DFT results

GGA-PBEsol run on F migration in bulk Cu (remark: the same calculation in r2SCAN missed its lab check) finished: diffusion barrier of the F_CuV_Cu pair = 1.06 eV, F interstitial migration energy barrier = 0.21 eV